Simulation summary

Nb5Ni4P4 (space group I4/m), (321) surface, no spin; DFT (r2SCAN); surface energy γ 2.21 J/m2